First-principles data

Hf6MoIn5 [Cmmm] by DFT-r2SCAN -> ε″ (interband, 3 eV) 17, ε″ (interband, 5 eV) 11
anti-cotunnite Mg2Sn by DFT-r2SCAN -> absorption cross section per particle volume (C_abs/V) for a small sphere immersed in water, 400 to 700 nm 6.7 μm²/μm³, absorption cross section per particle volume (C_abs/V) for a small sphere immersed in water, 700 to 1350 nm 2.1 μm²/μm³
C8H12N2O3 [P21] by r²SCAN+rVV10 shifted to the HSE06 gap -> RI at 589 nm (35° from the c axis) 1.61, n (E ∥ b, λ = 589 nm) 1.67, index of refraction at 25° to the a-axis for a wavelength of 589 nm 1.70
Ca2PdPt3Sn4 [P-4m2] by DFT-r2SCAN -> absorption cross section per particle volume (C_abs/V) for a small sphere immersed in water, 400 to 700 nm 32 μm²/μm³, absorption cross section per particle volume (C_abs/V) for a small sphere immersed in water, 700 to 1350 nm 4.9 μm²/μm³
Na3NiH5 [Cmcm] by r²SCAN shifted to the HSE06 gap -> long-wavelength refractive index 2.08, electronic dielectric constant 4.32, refractive index n (λ = 589 nm) 2.52, optical birefringence (λ → ∞) 0.194, Δn at 589 nm 0.830, photon energy at which the direct absorption coefficient reaches 1 μm⁻¹ 2.12 eV
Cs2B2S7 [C2/c] by r²SCAN+rVV10 -> size of the B NMR quadrupolar coupling CQ 0.220 MHz, highest NQR transition frequency for B 0.126 MHz
Y4Pd2Zn5 [P2/m] by DFT-r2SCAN -> energy width ΔE of the hyperbolic window 0.00 eV, avg. Im ε_inter for λ from 800 to 2500 nm 44
V2SbO6 [P4_2nm] by r²SCAN+U -> Néel temperature 53 K, mean-field ordering temperature 95 K, Curie–Weiss temperature 59 K, bandwidth of spin-wave excitations 76 meV, maximum magnon velocity 2.8 km/s, magnon velocity (minimum) 2.1 km/s
YZrF7 [P2_1] by DFT-r2SCAN -> heat of formation -4.22 eV/atom
BaIr2Zn [R3m] by DFT-r2SCAN -> number of electrons in occupied 5p states per Ba atom 6.0, occupied Ba 5p band center relative to the Fermi level -13.87 eV, number of electrons in occupied 5d states per Ir atom 8.2, occupied Ir 5d band center relative to the Fermi level -2.94 eV, number of electrons in occupied 3d states per Zn atom 10, occupied Zn 3d band center relative to the Fermi level -7.65 eV
Na3Tl3CdCl8 [R-3m] by r²SCAN+rVV10 -> number of electrons in occupied 6s states per Tl atom 1.9, centroid of the occupied Tl 6s PDOS (E_VBM = 0) -3.15 eV, number of electrons in occupied 6p states per Tl atom 0.8, number of electrons in occupied 4d states per Cd atom 10, centroid of the occupied Cd 4d PDOS (E_VBM = 0) -7.01 eV, number of electrons in occupied 3p states per Cl atom 5.6
MgScGaCl6 [P-31c] by r²SCAN+rVV10 -> EFG Vzz (Mg) 0.00 ×10²¹ V/m², EFG Vzz (Sc) 0.111 ×10²¹ V/m², quadrupole asymmetry parameter for scandium 0.00, size of the Sc NMR quadrupolar coupling CQ 0.593 MHz, highest NQR transition frequency for Sc 0.127 MHz, EFG Vzz (Ga) -0.46 ×10²¹ V/m²